Calculated properties

Se-substituted two-Si-backed N dangling bond in the interface region of Si2N2O on Si(001), d_int = 0.4 Å (in a-Si2N2O, from interface #1) / HISS (remark: one site in one model; not checked against measurements) / passivation reaction energy (negative if exothermic) exchanging atoms with trigonal Se and N2 molecules (Fermi level at mid-gap of Si): 1.32 eV
beta-Ga2O3 in C2/m, Be on Ga's site next to Cl on O's site, charge +1, spin 1/2, on the Ga site with 4 O at a mean 1.84 Å and the O site with 3 Ga at a mean 1.91 Å, about C1 symmetry, nucleus: Ga with 6 O at 1.91 to 2.10 Å, 2.1 Å from the atom with the most spin / r2SCAN on HSE06 geometries (remark: the sign means little, as η is near 1) / ⁶⁹Ga quadrupolar coupling constant C_Q: 12.4 MHz
amorphous oxide with a metal composition of In:Ga:Zn = 4:1:1, O atom (bonded to 3 In and 1 Zn; 2.88 Å from the defect) at interstitial H (charge +1; as a hydroxyl; nearest metals Zn at 2.5 Å, In at 2.6 Å, In at 2.6 Å, In at 3.3 Å and Zn at 3.4 Å) / r2SCAN (remark: not checked against measurements; a learned potential made the glass; without the cell's charged background, about 0.2 eV higher per unit of positive charge; with the core hole its sign may differ) / O 1s binding energy shift in the initial-state approximation, relative to the O mean in the pristine film: -0.42 eV / initial-state O 1s core-level binding energy shift relative to the same atom in the defect-free structure: 0.20 eV
single In adatom on bare CoSi2(111), ending in a Si-Co-Si trilayer / r2SCAN+rVV10 (remark: this method missed its lab check on barriers) / lowest hopping diffusion barrier: 0.438 eV
one In adatom at the triangular-microfaceted B step of the Ir(111) surface / PBEsol (remark: the same calculation in r2SCAN+rVV10 missed its lab check on metal adatoms) / E_ads(step foot) relative to the gas-phase atom (negative = exothermic): -4.488 eV
Co in P63/mmc, interstitial He at the prismatic ⟨a⟩ edge dislocation, Burgers vector 1/3⟨11-20⟩, line along [0001], glide plane (1-100), one defect per 8.2 Å of line / RPBE (remark: the same calculation in r2SCAN missed its lab check in other metals; an electronic state is unsure) / binding energy to the dislocation (positive = attractive): 1.56 eV
amorphous oxide with a metal composition of In:Ga:Zn = 5:1:6, 10 O atoms (those within 4 Å of the defect) at interstitial H (charge -1; as H on metal; nearest metals Zn at 1.7 Å, Zn at 1.9 Å, In at 2.3 Å, Zn at 2.5 Å and Zn at 3.1 Å) / r2SCAN (remark: not checked against measurements; a learned potential made the glass; usually not the lowest form at this charge; includes a lasting rearrangement of the glass; without the cell's charged background, about 0.2 eV higher per unit of positive charge) / average initial-state O 1s core-level binding energy shift relative to the same atoms in the defect-free structure: 0.08 eV
bimolecular gas-phase exchange Hf(CH3)2Cl2 + Al(CH3)3 → Hf(CH3)3Cl + Al(CH3)2Cl / ωB97M-V//ωB97X-D3(BJ) (remark: not checked against measurements) / reaction enthalpy ΔH_r (298 K): 34.3 kJ mol⁻¹ / Gibbs free energy of reaction at 100 °C and 1 bar: 27.5 kJ mol⁻¹ / Gibbs free energy of reaction at 200 °C and 1 bar: 25.8 kJ mol⁻¹ / Gibbs free energy of reaction at 300 °C and 1 bar: 24.1 kJ mol⁻¹ / Gibbs free energy of reaction at 400 °C and 1 bar: 22.4 kJ mol⁻¹
low-density a-InGaZnO4 (ρ = 5.24 g/cm³), O atom (neighbours Ga at 1.83 Å (which has 4 O), Zn at 1.88 Å (3 O), Zn at 1.90 Å (3 O); 3.28 Å from the defect) at an O vacancy (charge 0; the missing O was bonded to 1 In and 2 Zn; nearest metals In at 1.7 Å, Zn at 1.7 Å, Zn at 2.9 Å, Ga at 3.1 Å and Ga at 3.3 Å), smeared by 1 eV, energy axis anchored to the peak position measured for ZnO / LAK with a full core hole on r2SCAN geometries (remark: such values missed their lab check; a learned potential made the glass) / O K-edge absorption onset at a cross section of 0.25 Mb: 532.35 eV / O K-edge XAS centroid (528–548 eV): 538.44 eV / position of the 1st of 2 absorption peaks at the O K edge: 534.0 eV / O K-edge NEXAFS peak energy (2nd peak out of 2): 536.5 eV
HZO in Pc, #7, Al–Ta complex (Al_{Hf}–Ta_{Hf}), polar orthorhombic phase, Hf and Zr in alternate (001) planes, charge +1, spin 1/2, about C1 symmetry, nucleus: Zr with 7 O at 2.01 to 2.37 Å, 2.37 Å from the atom with the most spin / HSE06 (remark: the isotropic part is numerically unsure by about 3 MHz; the isotropic part lacks core polarization) / smallest-magnitude principal value of the ⁹¹Zr hyperfine tensor: 2.93 MHz / ⁹¹Zr principal hyperfine coupling constant of intermediate magnitude: 4.14 MHz / largest-magnitude principal value of the ⁹¹Zr hyperfine tensor: 4.52 MHz
silicon, S–N complex (S_{Si}–N_{i}), lowest-energy structure taken separately for each charge / HSE06 / lowest principal value of the elastic dipole tensor for q = +1, E_F = E_VBM (positive = expansive): -1.1 eV / intermediate principal component of the defect elastic dipole in charge state +1, Fermi energy at the valence-band maximum, positive for a defect that expands the host: 1.2 eV / largest principal value of the elastic dipole tensor in charge state +1 with the Fermi level at the VBM (positive for lattice expansion): 19.1 eV
ruthenium(IV) oxide in P4_2/mnm, #136, rutile-type, pulled along [110] with all other stress components at zero / PBEsol (remark: the same calculation in r2SCAN missed its lab check; in r2SCAN an instability sets in before the peak) / ideal strength in tension (first peak of the true stress vs. strain curve): 21.3 GPa
a single P adatom on Os(0001) / RPBE (remark: not checked against measurements) / ΔE_ads from the free atom (negative = exothermic): -5.208 eV
reactant complex of the gas-phase abstraction Rh(EtCp)(chd) + CH3 → Rh(cyclo[C(CH2CH2)CHCHCHCH])(chd) + CH4, doublet; chd: 1,3-cyclohexadiene / r2SCAN-D4//ωB97X-D3(BJ) (remark: not checked against measurements) / 298 K enthalpy referenced to the isolated reactants: -5.4 kJ mol⁻¹
a free-standing (100) film of 8 cation layers cut from tetragonal (P42/nmc) ZrO2, indexed on a 3.6 × 3.6 × 5.2 Å cell, with 5 H2O taken up on each face per 37 Å² cell / r2SCAN+rVV10 (remark: not checked against measurements; it may have no barrier to the lower form; only metastable) / formation energy relative to monoclinic P21/c bulk and gas-phase H2O at 0 K: -169.5 meV per cation / energy relative to the most stable structure found for this film: 4 meV per cation
atomic Zn adsorbed on Ru(0001) precovered with 15.7 Zn per nm², 1.59 nm² cell / optB88-vdW//rev-vdW-DF2 (remark: the same calculation in rev-vdW-DF2 missed its lab check on clean surfaces) / adsorption energy, with more negative values meaning stronger binding: -0.55 eV
reaction of water with Ge(OH)3-OSiH3 (SiGe oxide cluster model) that breaks the Ge–O bond in aqueous solution, associative path, 1 extra explicit water, pure water / DLPNO-CCSD(T)/CBS//B3LYP-D4 plus ωB97M-V/SMD solvation (remark: this method missed its lab check) / Δ‡G at 25 °C (greatest increase from the reactants or any preceding local minimum): 97.8 kJ mol⁻¹ / log10 of the per-bond transition state theory rate in s⁻¹ at 25 °C in pure H2O: -4.3
1L-GeS in the SnS-type phase, at +2% strain along the zigzag axis with the other axis held, in a form that is relaxed from a start with the two planes slid opposite ways, and the metals close together between the chalcogens, on the polar form's lattice / PBEsol (remark: not checked against measurements) / E − E_polar: 112.79 meV per 4-atom cell
monoclinic HfO2 (P21/c) alloyed with Ca and Ta at 3.12% and 6.25% of the metal sites, respectively, 0 GPa, Hf29Ta2CaO64 quasirandom supercell, single configuration / HSE06 on r2SCAN+rVV10 geometries (remark: not checked against measurements) / energy referenced to the polar Pca21 structure: -65.9 meV per formula unit
one B atom + pristine 1L-MoS2 (1H phase, no substrate), permeation TS / HSE06-D3(BJ) on r2SCAN+rVV10 geometries (remark: the top may be in a higher spin state; the top is a crossing of two spin states, not a saddle) / total spin magnetic moment: 1 Bohr magnetons / computed band gap at Γ for a periodic sheet of 81 atoms: 0.54 eV
zinc-blende SiGe, Ga–H complex (Ga_{Si}–H_{i}), chemically ordered alloy, total spin moment of 1 μ_B in the -1 charge state and 0 μ_B in the -2 charge state, with the -1 state in a metastable geometry / r2SCAN (remark: one charge is never the lowest (negative U); the pair isn't bound at some charges; depends on the cell's size; such energies were too low in their lab check) / vertical emission energy for recombination of a conduction band electron with the defect in charge state -1: 0.39 eV / vertical photoionisation energy for electron release from charge state -2: 0.52 eV / vertical emission energy for recombination of a valence band hole with the defect in charge state -2: 0.25 eV / vertical valence-band-to-defect transition energy, initial charge -1: 0.38 eV
reaction ZrI4* + AlH3* → AlH3I* + ZrI3* on Al-terminated D023-ZrAl3(110) / optB88-vdW//rev-vdW-DF2 (remark: the same calculation in rev-vdW-DF2 missed its lab check) / activation energy E_a (reference: reactants adsorbed separately): 0.81 eV
single O atom inserted into amorphous Pd80Si20, in one cell, at the most stable site, with nearby atoms Si 1.66, Pd 2.23, Pd 2.27, Pd 2.44 Å away / r2SCAN (remark: a learned potential made the glass) / vibrational frequency ν_min of O (lowest of 3 modes, fixed host): 219 cm⁻¹ / frozen-host O vibrational frequency ν_2 (second of three in ascending order): 253 cm⁻¹ / wavenumber of the highest of three localised oxygen modes in a rigid host: 632 cm⁻¹
the reaction SiH2Cl* → SiHCl* + H* on Si/Ti-terminated Ti5Si3(0001) / r2SCAN+rVV10//rev-vdW-DF2 (remark: not checked against measurements; run without spin, with rev-vdW-DF2's change with spin added; the program warned about an electronic state) / ΔE_r (each adsorbed species calculated separately): -0.84 eV
an O vacancy holding one H in amorphous In-Sn oxide (In:Sn = 5:1), mean over sites / DD-PBE0 (remark: a learned potential made the glass; not checked against measurements; leaves out levels buried in the valence band, so may be too shallow; some of its traps are shallow in r2SCAN, and may ionise in a larger cell) / occupied defect-state KS energy minus CBM energy, charge -1: -1.13 eV
dissociation of [CeF2(H2O)7]²⁺ into [CeF2(OH)(H2O)5]⁺, H2O and H⁺ in water / ωB97M-V/C-PCM//B3LYP-D4 with no outer waters and a literature proton hydration energy (remark: the same calculation in ωB97M-V/SMD missed its lab check) / dissociation constant (pKa, 25 °C): -7.5
gaseous IrF3(NH2), name: amidotrifluoroiridium / binary-encounter-Bethe (BEB) theory on G0W0 levels//ωB97X-D3(BJ) (remark: not checked against measurements) / total electron impact ionisation cross-section at 12 eV: 0.126 Å² / total electron impact ionisation cross-section at 15 eV: 0.801 Å² / total electron impact ionisation cross-section at 20 eV: 2.86 Å² / total electron impact ionisation cross-section at 30 eV: 6.42 Å² / total electron impact ionisation cross-section at 50 eV: 9.92 Å² / total electron impact ionisation cross-section at 70 eV: 11.2 Å²
ZrC in Fm-3m, Hf migration by the vacancy mechanism, on Zr's site, paired with a vacancy of Zr, rich limits set by the pure elements or spontaneous vacancies, ignoring other compounds / PBEsol on r2SCAN geometries (remark: the same calculation in r2SCAN missed its lab check; a lower resting form isn't counted; a lower path may be missing; diffusion in real samples may be far faster) / activation energy of diffusion with equilibrium vacancies, Zr-rich: 12.37 eV / activation energy of diffusion with equilibrium vacancies, C-rich: 11.41 eV
aluminum arsenide in F-43m, #216, As replacing Al at the As-core 60-degree full dislocation, Burgers vector 1/2⟨110⟩, line along ⟨110⟩, glide plane (111), core structure: glide set, with a 5/7 ring and a single period, one defect per 16.1 Å of line / r2SCAN (remark: this method missed its lab check in Si) / segregation energy to the dislocation for charge state 0, sign chosen so that positive means attraction: 0.84 eV
reaction AlH3(N(CH3)3)* → AlH2(N(CH3)3)* + H* on Al-terminated γ-TiAl(110) precovered with 8.8 Cl per nm², slab area 1.37 × 10⁻¹⁴ cm² per cell / optB88-vdW//rev-vdW-DF2 (remark: the same calculation in rev-vdW-DF2 missed its lab check on clean surfaces' barriers; the surface itself rearranges; the layer rearranges into a lower form than its reference; an adsorbed state may be short-lived; it may split as it lands; the layer has a lower arrangement that the search missed; counts from the reactant's rearranged layer; the search may have missed a lower arrangement of the layer; may include a further rebuilding of the surface; the layer is metastable; no saddle, as the path falls straight to the products) / E_max(proposed path) − E(adsorbed reactant): 0.36 eV
substitutional Ga on an Si site near the amorphous SiO2/amorphous InGaZnO4 interface, 0.1 Å deep in the a-SiO2 layer measured from interface 1, bonded to 4 O / HSE06 (remark: one site in one model; involves a charge at which the stack's own anions bond to each other; not converged with the cell's size; this method missed its lab check; includes rebonding) / ΔQ between the relaxed geometries of charge states +1 and 0: 10.8 amu^½ Å
Pt in place of one Zr atom 4.6 Å below the Si-terminated ZrSi2(021) surface, axes c < a < b, Pt relaxes off the site / rev-vdW-DF2 (remark: this method missed its lab check on pure metals) / formation energy of substitutional Pt on the Zr site (referenced to the elemental solids): 2.75 eV